Simulation summary

harmonic transition-state theory on RPBE//rev-vdW-DF2 run on dissociation of adsorbed SiH₃Cl into adsorbed SiH₂Cl and H on O-covered, Si-terminated tetragonal MoSi₂(112) (12.1 O nm⁻²), A = 1.24 nm² (remark: the layer has a lower arrangement that the search missed; the surface itself rearranges; may include a further rebuilding of the surface) finished: log10(reaction probability per collision from the gas) at 300 °C, site blocking by the layer ignored = -16.3
HSE06 on r2SCAN geometries run on non-crystalline In–Ga–Zn oxide with [In]:[Ga]:[Zn] = 4:2:3, O atom (bonded to 1 In, 2 Ga and 1 Zn; to 1 In and 2 Ga without the defect; 3.91 Å from the defect) at interstitial H (charge +1; as a hydroxyl; nearest metals Zn at 2.5 Å, Zn at 2.7 Å, Zn at 2.8 Å, In at 2.9 Å and Ga at 3.6 Å) (remark: such values missed their lab check; a learned potential made the glass) finished: ¹⁷O quadrupolar coupling constant C_Q = -4.84 MHz
r2SCAN on r2SCAN+rVV10 geometries run on hydrogenated amorphous silicon nitride (SiN:H) with 20% H (modelled as Si44N62H26), one Kr atom, at one cell's lowest site, centred 2.78 Å from the nearest atom of the undisturbed glass, closest contact Kr to H 2.79 Å (remark: not checked against measurements; the glass is a bond-switching model) finished: energy of solution from the gas phase (negative if energetically favourable) = -0.12 eV
rev-vdW-DF2 on r2SCAN+rVV10 geometries run on a-ZrO₂, reaction Zr-O + H2O → Zr-OH + H-O of one molecule with one Zr-O bond, one bond chosen as representative, 2.05 Å long, coordination 6 O at the attacked Zr and 3 Zr at the leaving O, angles to the bond at that O 99° and 125° (remark: barely checked against measurements; a learned potential made the glass; other bonds change too; probably about 0.2 eV too low, to judge by coupled cluster on molecules; the search is unsure in glasses with a metal; the attacked bond doesn't fully break) finished: TS energy (relative to the isolated molecule and bare glass) = 1.93 eV
r2SCAN+rVV10 run on a-HfO₂ slab with 6.7 surface OH per nm², full inhibitor layer of (tert-butyl)(dimethylamino)dimethylsilane (bound by SiMe2(tBu)(NMe2) + H* → SiC6H15* + C2H7N), 1.7 molecules per nm² in a 1.19 nm² surface cell (remark: one patch of a glass that a learned potential made; this layer may not form) finished: E_HOMO − E_vac of the slab = -5.69 eV, slab CBM vs. vacuum = -1.40 eV
transition-state theory on rev-vdW-DF2//r2SCAN+rVV10 run on W(110) (clean surface), reaction Hf(NMe2)4 → Hf(NMe2)3* + NMe2* (Hf(NMe2)4 = tetrakis(dimethylamido)hafnium) at a full inhibitor layer of methoxytrimethylsilane (bound by SiMe3(OMe) → SiC4H11O* + ½ H2; 2.7 per nm²), cell footprint 1.48 nm², gas pressure set to 10 Pa (remark: not checked against measurements; the inhibitors move aside, over an unknown barrier; with estimated vibrations) finished: log10 of the first-order rate constant for reaction of the adsorbed species, in s⁻¹, at 250 °C = -13.6
optB88-vdW//rev-vdW-DF2 run on Pt(CH₃)₃* dissociation into Pt(CH₃)₂* and CH₃* on Pt(111) (remark: this method puts whole depositions too far uphill) finished: reaction energy at infinite separation of the adsorbed species = -0.16 eV
one-shot HSE06 on r2SCAN+rVV10 orbitals and geometries run on slab model of the orthorhombic Pca21 Hf₀.₅Zr₀.₅O₂ (011) surface (free-standing, 8 cation layers), P_s along c, interleaved Hf and Zr atomic layers, double-sided H₂O adsorption, 2 per side per 37 Å² cell (remark: this method missed its lab check; it may have no barrier to the lower form; sensitive to the arrangement of H; only metastable; the k-mesh can miss a band edge) finished: ionisation energy from the bulk band edge (polarisation's positive face) = 5.55 eV, bulk-referenced ionization potential of the negatively polarized surface = 7.70 eV
ωB97M-V//r2SCAN+rVV10 run on (100) surface of HfF₄, ligand transfer F* + Al(CH3)3 → CH3* + AlF(CH3)2, which hands CH3 to a top Hf atom (originally bonded to 6 F), cell area 1.52 nm² (remark: r2SCAN+rVV10 missed its lab check on barriers; a higher saddle may lie on the way) finished: reaction barrier with respect to the adsorbed reactant = 0.11 eV, transition-state energy vs. reactants at infinite separation = -1.35 eV, reverse barrier from the adsorbed products = 0.43 eV, highest overall barrier between any state and a later state, with the desorption step counted = 1.92 eV
scalar-relativistic LDA run on free pair of neutral zinc and tungsten atoms, lowest electronic state found, relative to the separated-atom limit (remark: not checked against measurements; lacks spin-orbit coupling, which matters here) finished: interaction energy at a separation of 1 Å = 158.3 eV, interaction energy at a separation of 1.1 Å = 98.72 eV, interaction energy at a separation of 1.2 Å = 62.19 eV, interaction energy at a separation of 1.3 Å = 39.69 eV, interaction energy at a separation of 1.4 Å = 25.67 eV, interaction energy at a separation of 1.5 Å = 16.57 eV
PBEsol ΔSCF on r2SCAN+rVV10 geometries run on bare CoSi₂(111) slab whose topmost trilayer is Si–Co–Si, Cl atom (bonded to Si and Co of the surface; one of 2 alike) of reacted Cl2 (split into 2 × Cl (on Co and Si)), adsorption density 0.91 nm⁻² (remark: not checked against measurements; other products may be lower) finished: shift in the chlorine 2p3/2 binding energy with respect to chlorine bonded to chlorine in gaseous Cl₂, once the adsorbate-free surface's work function is added = -3.90 eV
r2SCAN+rVV10//rev-vdW-DF2 run on solid Ti(dme)Cl4, molecular crystal, space group I-42d, 4 formula units per primitive cell (remark: the same calculation in rev-vdW-DF2 missed its lab check on differences between like compounds) finished: static-lattice sublimation energy = 124.5 kJ/mol, sublimation enthalpy at 298 K, estimated as the static lattice energy magnitude minus 2RT = 119.5 kJ/mol
PBEsol ΔSCF on r2SCAN+rVV10 geometries run on Mo(110)-(2×1) with 0.5 ML of O in threefold hollow sites, surface Mo atom (bonded to 2 O and 10 Mo, and to N of the adsorbate; 1.1 Å below the adsorbate-free surface's top heavy atom) beside reacted imidazole (split into C3H3N2 (on Mo) and H (on Mo)), adsorption density 0.89 nm⁻² (remark: its lab check passed, but had no case like this; other products may be lower) finished: Fermi-referenced Mo 3d5/2 XPS binding energy calibrated to a single measured peak = 228.34 eV, Mo 3d5/2 binding energy shift relative to the substrate peak = 0.44 eV
r2SCAN+rVV10 run on Ti-substituted Pca2₁ ZrO₂, 12.5% of cation sites, (111) film, 0% biaxial strain, Zr₂₈Ti₄O₆₄ SQS cell, single domain, axis 1 = long axis, axis 3 ∥ P (fluorite reference) (remark: not checked against measurements) finished: out-of-plane d33,f of a substrate-clamped film = -4.82 pm/V
scalar-relativistic r2SCAN run on an isolated pair of neutral Cr and Pb atoms, lowest electronic state found finished: energy of the HOMO with the atoms 0.3 Å apart = -2.59 eV, energy of the HOMO with the atoms 0.35 Å apart = -3.50 eV, energy of the HOMO with the atoms 0.4 Å apart = -4.42 eV, energy of the HOMO with the atoms 0.45 Å apart = -4.67 eV, energy of the HOMO with the atoms 0.5 Å apart = -4.83 eV, energy of the HOMO with the atoms 0.6 Å apart = -5.00 eV
hybrid DFT (HSE06) run on wurtzite GaN in P63mc, P on N's site next to a vacancy of N, charge 0, spin 1/2, about Cs symmetry, nucleus: Ga with 3 N at 1.94 to 1.99 Å, with the most spin, mean of 2 alike (remark: the isotropic part lacks core polarization) finished: isotropic hyperfine parameter a(⁶⁹Ga) = 743 MHz, anisotropic part (A∥ − a_iso)/2 of the ⁶⁹Ga hyperfine interaction = 36.3 MHz